Li₂V₅Os (P4̄m2) by r²SCAN => net magnetization 0.00 μB/atom
K5V3F20 (P-1) by r²SCAN => net magnetization 0.00 μB/atom
BiTe2 (P-3m1) by r²SCAN => net magnetization 0.00 μB/atom
LiAgNb₂O₆ (Cc) by r2SCAN+rVV10 => net magnetization 0.00 μB/atom
Na₅CaRh₂Ge₂ (P4mm) by r²SCAN => net magnetization 0.00 μB/atom
Rb₄Sr₂Sb₂O (I4/mmm) by r2SCAN+rVV10 => net magnetization 0.00 μB/atom
MgSn₂F₆ (Fm3̄m) by r2SCAN+rVV10 => net magnetization 0.00 μB/atom
NiAs-type ZrTe by r2SCAN+D4 => net magnetization 0.00 μB/atom